First-principles data

Sc₂Fe₃Ru [P6₃/mmc, no. 194] by r2SCAN meta-GGA -> total magnetic moment per atom 1.0 μB per atom
Cr₃Ni₁₂Zn [P4/mmm, no. 123] by r2SCAN meta-GGA -> total magnetic moment per atom 0.3 μB per atom
Ag₃(AsF₆)F₆ [P-1, no. 2] by r2SCAN meta-GGA -> total magnetic moment per atom 0.0 μB per atom
NH₄Fe(HCO₂)Cl₂ [C2/c, no. 15] by r2SCAN+U+rVV10 -> total magnetic moment per atom 0.3 μB per atom
AgZnCrF6 [P-31c] by r2SCAN+U -> total magnetic moment per atom 0.3 μB per atom
TlGdW₂O₈ [P-3m1, no. 164] by r2SCAN meta-GGA -> total magnetic moment per atom 0.6 μB per atom
Ti₂Fe [Cmcm, no. 63] by r2SCAN meta-GGA -> total magnetic moment per atom 0.0 μB per atom
Y₂ZrAg [P4/mmm, no. 123] by r2SCAN meta-GGA -> total magnetic moment per atom 0.0 μB per atom
Cd₃InCr₈S₁₆ [R3m, no. 160] by r2SCAN meta-GGA -> total magnetic moment per atom 0.9 μB per atom
Cs₄AmF₁₀ [C2/m, no. 12] by r2SCAN meta-GGA -> total magnetic moment per atom 0.2 μB per atom
BaYbMnSe₃ [Cmcm, no. 63] by r2SCAN+rVV10 -> total magnetic moment per atom 0.0 μB per atom
TlRuF5 [C2/c] by r2SCAN meta-GGA -> total magnetic moment per atom 0.0 μB per atom
Sc11Ag4Al9 [Cmmm] by r2SCAN meta-GGA -> total magnetic moment per atom 0.0 μB per atom
TlAgBiCl₆ [C2, no. 5] by r2SCAN+rVV10 -> total magnetic moment per atom 0.0 μB per atom
Zr₄CO [P2/m, no. 10] by r2SCAN meta-GGA -> total magnetic moment per atom 0.1 μB per atom
FrFe2Br8 [C2/m] by r2SCAN+U+rVV10 -> total magnetic moment per atom 0.0 μB per atom
NpHIBr [R3m] by r2SCAN+rVV10 -> total magnetic moment per atom 0.0 μB per atom
Ta₃Fe [P2₁/m, no. 11] by r2SCAN meta-GGA -> total magnetic moment per atom 0.1 μB per atom
CaMn₂O₄ [Pnma, no. 62] by r2SCAN+U -> total magnetic moment per atom 0.0 μB per atom
CsHgMoCl₆ [P312, no. 149] by r2SCAN+U+rVV10 -> total magnetic moment per atom 0.0 μB per atom
Al₁₉CrO₃₀ [P1, no. 1] by r2SCAN+U -> total magnetic moment per atom 0.1 μB per atom
Cr₃GaC₂ [P6₃/mmc, no. 194] by r2SCAN meta-GGA -> total magnetic moment per atom 0.4 μB per atom
Sr₂AmO₄ [Pbam, no. 55] by r2SCAN meta-GGA -> total magnetic moment per atom 0.0 μB per atom
CrFeP2 [Pmc21] by r2SCAN meta-GGA -> total magnetic moment per atom 0.0 μB per atom
LaCo6Sn4 [P-6m2] by r2SCAN meta-GGA -> total magnetic moment per atom 0.8 μB per atom
NpAl₂ [Fd-3m, no. 227] by r2SCAN meta-GGA -> total magnetic moment per atom 0.0 μB per atom [measured: saturation moment per atom 0.533 μB (cubic, magnetization)]
BaYNiS3 [Cmcm] by r2SCAN meta-GGA -> total magnetic moment per atom 0.0 μB per atom
Ba₂CoMnAl₂F₁₄ [C2/c, no. 15] by r2SCAN+U -> total magnetic moment per atom 0.1 μB per atom
LiPb2NpTe4 [P2/m] by r2SCAN+rVV10 -> total magnetic moment per atom 0.5 μB per atom
Mo₂Mn₄Ga₃C₃ [C2/c, no. 15] by r2SCAN meta-GGA -> total magnetic moment per atom 1.0 μB per atom
Nb₆FeCu [I4/mmm, no. 139] by r2SCAN meta-GGA -> total magnetic moment per atom 0.0 μB per atom
ordered Na₁.₅Li₀.₅NpO₃ [P-1, no. 2] by r2SCAN meta-GGA -> total magnetic moment per atom 0.0 μB per atom